Computed values

## trigonal GaBP₂ (space group #156)
PBEsol results
Debye temperature derived from elastic moduli: 610.9 K

## zinc-blende InP (space group F-43m), +0.8% uniaxial strain along [110]
HSE06 results
computed minimum vertical band gap: 1.320 eV
lab value: unstrained InP (F-43m): band gap = 1.3 eV (300 K)

## Hf3MoC4 (space group Pmmm)
PBEsol results
remark: without LO-TO splitting
highest Γ-point phonon frequency: 685 cm^-1

## TiCoGe2Si2 (space group R3m)
SevenNet-l3i5 (machine-learned potential) results
B_0: 106 GPa

## orthorhombic rubidium thallium iodide (Rb₂TlI₃) (space group #71)
LDA results
remark: doubtful
hole conductivity effective mass (directional harmonic mean): 0.843 m_e

## tetragonal ZnYSn₂ intermetallic (space group #139)
PET-OMat-S (machine-learned potential) results
mean atomic volume: 24 A^3/atom

## rhombohedral cadmium mercury selenide (Cd₃HgSe₄) (space group #160), constrained to the Cd₃HgS₄ lattice
Stillinger-Weber (force field) results
lowest zone-centre optic mode frequency (negative when imaginary): 41.63 cm^-1

## rhombohedral germanium monohydride (space group #166)
r2SCAN results
computed band gap: 1.3 eV